Simulation summary

Q: What does DFT-r2SCAN give for TlVO3 [Pbcm]?
A: The net magnetic moment is 0.00 μB per atom.

Task: estimate the DFT-r2SCAN result for Sc2TlC [P-3m1].
Answer: net magnetic moment 0.00 μB per atom

Q: What does DFT-r2SCAN give for trigonal MgAl₃B₂ [P3m1]?
A: The net magnetic moment is 0.00 μB per atom.

Q: What does HSE06+D3 give for YZnCCl [P-3m1]?
A: The net magnetic moment is 0.00 μB per atom.

Task: estimate the DFT-PBEsol result for monoclinic Rb₂Pd₂PbSn [Pm].
Answer: net magnetic moment 0.00 μB per atom

Task: estimate the DFT-PBEsol result for hexagonal Ti₂SbTe [P-6m2].
Answer: net magnetic moment 0.00 μB per atom

Task: estimate the r²SCAN+rVV10 result for Sr2HgN [P-3m1].
Answer: net magnetic moment 0.00 μB per atom

Q: What does r²SCAN+rVV10 give for Pd2HgTe [P-6m2]?
A: The net magnetic moment is 0.00 μB per atom.

Q: What does DFT-HSE06 give for cubic YBi₃O₆ [Ia-3]?
A: The net magnetic moment is 0.00 μB per atom.

Task: estimate the DFT-r2SCAN result for rhombohedral BaCuZn₂ [R-3m].
Answer: net magnetic moment 0.00 μB per atom

Task: estimate the DFT-r2SCAN result for orthorhombic RaBaNb₂O₇ [Cmc2₁].
Answer: net magnetic moment 0.00 μB per atom

Q: What does r²SCAN+rVV10 give for La2BiN [P4/nmm]?
A: The net magnetic moment is 0.00 μB per atom.

Q: What does r²SCAN+D3 give for Bi2ICl [C2/m]?
A: The net magnetic moment is 0.00 μB per atom.

Task: estimate the r²SCAN+rVV10 result for tetragonal NaMnBi [P4/nmm].
Answer: net magnetic moment 0.00 μB per atom

Task: estimate the DFT-HSE06 result for monoclinic RbNa₂B₃O₆ [Cc].
Answer: net magnetic moment 0.00 μB per atom

Q: What does r²SCAN+rVV10 give for cubic FeS₂?
A: The net magnetic moment is 0.00 μB per atom.

Q: What does r²SCAN+rVV10 give for orthorhombic PbSn₃S₄ [Cmc2₁]?
A: The net magnetic moment is 0.00 μB per atom.

Q: What does r²SCAN+D4 give for AgRh(CO3)2 [R-3]?
A: The net magnetic moment is 0.00 μB per atom.

Task: estimate the DFT-r2SCAN result for hexagonal OsB₂ [P6₃/mmc].
Answer: net magnetic moment 0.00 μB per atom

Q: What does DFT-r2SCAN give for RhIr8Pt [P4/m]?
A: The net magnetic moment is 0.00 μB per atom.

Task: estimate the r²SCAN+rVV10 result for LiSn2P2 [R-3m].
Answer: net magnetic moment 0.00 μB per atom

Task: estimate the r²SCAN+rVV10 result for orthorhombic RhSi [Pnma].
Answer: net magnetic moment 0.00 μB per atom

Task: estimate the DFT-r2SCAN result for tetragonal GeSi₂O₆ [P4₂/mnm].
Answer: net magnetic moment 0.00 μB per atom

Q: What does r²SCAN+rVV10 give for Sr2FeH5F [I4mm]?
A: The net magnetic moment is 0.00 μB per atom.